Computed values

pseudomorphic Ti on clean Ta-terminated θ-TaN(0001) by PBEsol (remark: the same calculation in r2SCAN+rVV10 missed its lab check on wetting) → energy per atom to add ML 1, referenced to strain-free bulk metal (negative if wetting) -0.36 eV, formation energy per atom of monolayer 2 relative to the unstrained bulk metal 0.01 eV, formation energy per atom of monolayer 3 relative to the unstrained bulk metal 0.07 eV, energy per unit area to cover the bare substrate with one monolayer taken from the bulk metal -0.77 J m-2, binding energy per atom of the first monolayer relative to free atoms (positive = bound) 6.18 eV
amorphous InZnO_x (In/Zn = 5/1), O atom (bonded to 5 In; 2.93 Å from the defect) at interstitial H (charge -1; as a hydroxyl; nearest metals In at 2.6 Å, In at 2.7 Å, In at 2.8 Å, In at 2.9 Å and In at 2.9 Å) by HSE06 on r2SCAN geometries (remark: such values missed their lab check; a learned potential made the glass; it may ionize in a larger cell; metals trap two of the electrons, and in HSE06 such forms are almost never as stable as charge +1; includes a lasting rearrangement of the glass) → electric quadrupole coupling constant C_Q of the O-17 nucleus -1.88 MHz